Simulation summary

Task: estimate the PBE0 result for Si_Zr in monoclinic ZrO2.
Answer: transition level above valence band (+1/0) 1.15 eV and transition level above valence band (0/-1) 5.12 eV

Q: What does r²SCAN with HSE06 band edges give for N_Sb in half-Heusler YPdSb (F-43m, cubic)?
A: The transition level above valence band (0/-1) is 0.11 eV and the transition level below conduction band (0/-1) is 0.33 eV.

Task: estimate the r²SCAN with HSE06 band edges result for F_S in orthorhombic Li3BS3 (Pnma, orthorhombic) (site 4c at 0.3 0.25 0.16).
Answer: transition level above valence band (+1/0) 2.71 eV and transition level below conduction band (+1/0) 1.43 eV

Task: estimate the r²SCAN with HSE06 band edges result for v_Si in tetragonal Ba3SiO5 (I4/mcm, tetragonal) (remark: further charges may be stable).
Answer: transition level above valence band (-3/-4) 1.96 eV and transition level below conduction band (-3/-4) 3.05 eV

Q: What does r2SCAN give for a Se_As-Cu_Ga pair in GaAs?
A: The transition level above valence band (0/-1) is 0.19 eV.

Task: estimate the HSE06 result for Sn_Sb in orthorhombic ScSbTe3 (Pnma, orthorhombic).
Answer: transition level above valence band (0/-1) 0.01 eV and transition level below conduction band (0/-1) 1.14 eV

Q: What does DD-RSH-CAM give for Ca on In's site in CaIn2F8 (C2/m)?
A: The transition level above valence band (0/-1) is 4.52 eV and the transition level below conduction band (0/-1) is 6.57 eV.

Task: estimate the DD-RSH-CAM result for H_i in delafossite AgScO2.
Answer: transition level above valence band (+1/-1) 3.20 eV and transition level below conduction band (+1/-1) 1.04 eV